Calculations on LaEuO3 [No. 156] with PBEsol0 yield a magnetic moment of 1.2 μB per atom. With RPBE, we obtain for gamma′-Fe4C (+3% uniaxial strain parallel to [111]) a magnetic moment of 1.6 μB per atom. With r²SCAN, we obtain for Mn3Bi2O8 [No. 64] a magnetic moment of 0.8 μB per atom. With rSCAN, we obtain for FeCrSi2 [P21] a magnetic moment of 0.5 μB per atom. Calculations on Ag2Cr3SbO8 [R-3m] with r²SCAN yield a magnetic moment of 0.0 μB per atom. Calculations on V4AlSe8 [No. 216] with GGA-PBE yield a magnetic moment of 0.4 μB per atom. Calculations on a 2D sheet of W2MoReSeS7 with GGA-PBEsol yield a magnetic moment of 0.1 μB per atom. With GGA-PBE, we obtain for Mg7V [No. 139] (ε_biax = +2.4% in the (110) plane) a magnetic moment of 0.0 μB per atom. Calculations on Mn6ZnGaN2 [No. 225] with r²SCAN yield a magnetic moment of 1.7 μB per atom. With HSE, we obtain for VTiNbO6 [Cm] a magnetic moment of 0.2 μB per atom. Calculations on cubic perovskite KNiF3 [No. 221] (ε_biax = +3% in the (001) plane) with GGA-PBE yield a magnetic moment of 0.0 μB per atom. With r²SCAN, we obtain for CoFe [P2/c] a magnetic moment of 2.3 μB per atom. In the lab, CoFe (ordered CsCl type, Pm-3m) shows a saturation moment per atom of 2.5 μB (298 K, atomically ordered, approximate value).